DFT results

Ba2MnTiO5 [Ima2] by r2SCAN+U → magnetic moment 0.00 μB/atom
ZnCaTeSe [R3m, no. 160] by r2SCAN+rVV10 → magnetic moment 0.00 μB/atom
Ho3N2Se [P63/mmc, no. 194] by r2SCAN meta-GGA (remark: 4f moments left out) → magnetic moment 0.00 μB/atom
NbScGd2O7 [Imma, no. 74] by r2SCAN meta-GGA → magnetic moment 0.00 μB/atom
Cr2SiO4 [Fddd] by HSE06 hybrid DFT → magnetic moment 0.00 μB/atom
BeK4As2 [R-3m, no. 166] by r2SCAN meta-GGA → magnetic moment 0.00 μB/atom
MoWNb [Fmm2, no. 42] by r2SCAN meta-GGA → magnetic moment 0.00 μB/atom
NiTa2Se7 [C2/m, no. 12] by r2SCAN+rVV10 → magnetic moment 0.00 μB/atom
Ba5Al6O14 [Cmc21] by HSE06 hybrid DFT → magnetic moment 0.00 μB/atom
ScY2Ge2 [P4/mbm, no. 127] by optB86b-vdW → magnetic moment 0.00 μB/atom
LaTmO3 [Pnma] by HSE06 hybrid DFT (remark: 4f moments left out) → magnetic moment 0.00 μB/atom
CoLaN3 [C2/m, no. 12] by r2SCAN meta-GGA → magnetic moment 0.00 μB/atom
Ni5Li2O9 [P1, no. 1] by r2SCAN meta-GGA (remark: the magnetic order is undecided) → magnetic moment 0.00 μB/atom
AuIrTe4 [P2/m] by r2SCAN+rVV10 → magnetic moment 0.00 μB/atom
Ni2SrAs2 [I4/mmm, no. 139] by r2SCAN meta-GGA → magnetic moment 0.00 μB/atom
ZnCu2GeTe2S2 [C2, no. 5] by r2SCAN meta-GGA → magnetic moment 0.00 μB/atom